Computed values

| Crystal | System | Functional | Remark | Result |
|---|---|---|---|---|
| Ru(0001) with hcp-site O at one-quarter-monolayer coverage in a (2×2) arrangement | band of the antisymmetric C-H stretch of CH3 bonded to Ru (2 modes per cell) at the reacting site after the step Pt(MeCp)Me3 → Pt(MeCp)Me2* + Me*, 1.0 nm² cell | r2SCAN+rVV10 | such values missed their lab check in r2SCAN+rVV10; the product may have lower forms | harmonic wavenumber of the band's lowest mode 3084 cm-1; harmonic wavenumber of the band's highest mode 3088 cm-1 |
| (0001)-oriented β-Si3N4 with 6.0 NH2 and 6.0 NH surface species per nm² | band of the rock of NH2 bonded to Si (mixed with the bend of CH bonded to two C and Ru; 2 modes per cell) at the reacting site after the step N-H* + RuCp2 → N-Ru(C5H5)* + CpH, 1.5 nm² cell | r2SCAN+rVV10 | such values missed their lab check in r2SCAN+rVV10; the product may have lower forms | harmonic wavenumber of the band's lowest mode 902 cm-1; harmonic wavenumber of the band's highest mode 915 cm-1; harmonic wavenumber (as seen by a field normal to the surface) 914 cm-1; harmonic wavenumber (as seen by a field parallel to the surface) 909 cm-1 |